Formula	Symmetry	Method	Remark	Isotropic aggregate V<sub>S</sub> [km s⁻¹]	θ<sub>D</sub> from the mean sound velocity [K]
Ba<sub>3</sub>SrSe<sub>3</sub>Te	#47	MACE-MPA-0 (machine-learned potential)	-	2.187	216.1
Cd<sub>3</sub>AlGa<sub>2</sub>As<sub>3</sub>Se<sub>3</sub>	#8	PET-OMat-S (machine-learned potential)	-	2.233	248.6
MnBe3Se4	P-43m	r²SCAN	not the ground state	2.973	368.1
Ca<sub>8</sub>Zn<sub>3</sub>CdSi<sub>4</sub>	#221	PET-OMat-S (machine-learned potential)	-	3.002	340.9
CrIn2Se2S2	Imma	PET-OMat-S (machine-learned potential)	-	1.954	225.8
Al3InN4	Amm2	PET-MAD-S 1.6 (machine-learned potential)	-	4.558	659.1
Sr<sub>12</sub>SiGe<sub>3</sub>O<sub>4</sub>	#6	MACE-MPA-0 (machine-learned potential)	-	2.734	304.8
YScC<sub>3</sub>N<sub>6</sub>	#8	PBEsol	-	3.869	569.2